DFT results

- Heusler Co$_{2}$FeGe: DFT-PBEsol majority-spin plasma energy 5.7 eV, Fermi-level DOS of majority-spin electrons 0.19 per eV per atom, e–ph coupling parameter λ$_{maj}$ of majority-spin electrons 0.20, λ$_{tr}$ (majority spin) 0.23, minority-spin plasma energy 1.6 eV, minority-spin DOS at E$_{F}$ 0.81 per eV per atom